We ran DFT-r2SCAN on Au<sub>3</sub>InSb<sub>2</sub> (I4/mmm, no. 139) and found that its density of states within about 0.2 eV of the Fermi level is 0.389 states/eV per atom.